Simulation summary

At the ωB97M-V/C-PCM//B3LYP-D4 level, Ge–Si bond cleavage in Ge(OH)2F-SiH3 (a cluster model of SiGe) by F⁻ in aqueous solution (3 further explicit waters, etchant at 1 mol/L, associative path) (remark: this method missed its lab check) shows an activation free energy from the separated reactants to the first transition state (Ge–F bond formation) at 25 °C of 1.9 kJ mol⁻¹.